DFT results

crystal, space group, functional, result, experiment
DyPdCuSi2, I-4m2, r²SCAN, phonon-limited resistivity at 300 K along the most conductive direction (r2SCAN) 8.34 μΩ-cm; maximum-to-minimum directional resistivity ratio from the r²SCAN functional 1.61; ρph(77 K) from Ziman's formula with r2SCAN 1.67 μΩ-cm; temperature coefficient of the phonon-limited resistivity at 300 K in r2SCAN 0.376 % per K; Drude relaxation time at 300 K (r2SCAN) 14.1 fs; ħω_p (r²SCAN) 5.58 eV, -
Rb2Te2, P63/mmc, HSE06, calculated band gap 1.59 eV, -
Na8Pd4TeS7, Cm, HSE06 with spin-orbit coupling, HSE06 band gap including spin-orbit coupling 0.73 eV; HSE06 spin-splitting energy ΔE at the VBM 269 meV; coefficient of the k-linear term in the valence-band-edge spin splitting calculated with HSE06 1.76 eV Å; relative weight of the Rashba component in the HSE06 valence-band-edge spin texture 50 %; HSE06 share of the spin texture along one axis near the VBM 100 %; overall proportion of VBM spin polarization along one axis from HSE06 100 %, -
MgZnGe2As4, I-4, r²SCAN, V/N 23.6 A^3/atom, -
BiCoSe, P213, HSE06, calculated band gap 0.83 eV, -
CdInGaSnN4, Pc, r2SCAN+rVV10, formation energy from the elements -0.17 eV atom⁻¹, -
Ba2TaO4, Pnma, r²SCAN, average 400–700 nm optical absorption per particle volume for a small spherical nanoparticle in water 5.8 μm² per μm³, -
Ba11AlSb3As6, Iba2, r²SCAN, calculated direct band gap 1.28 eV, -
Li8Mg3CdSi4Te16, P-4, r²SCAN, formation energy from the elements -0.73 eV atom⁻¹, -
RhSnSbO6, Pc, r²SCAN, shear elastic modulus 98 GPa; E 254 GPa, -
NdOF, Pnma, r2SCAN+rVV10, mass per unit volume 6.73 g/cm³; energy relative to the most stable decomposition products 17 meV/atom, NdOF (phase not stated): density 6.69 g/cm³
Co3GeSi5, Imm2, r²SCAN, ratio of the two largest principal plasma energies (smaller/larger) 0.97; planar-surface αs 43 %; visible light transmittance of a film 10 nm thick 53 %; localised surface plasmon Q factor (−ε1/ε2) for 555 nm light 0.00; R(555 nm) 28 %; reflectance contrast between polarisations at 555 nm 1 points, -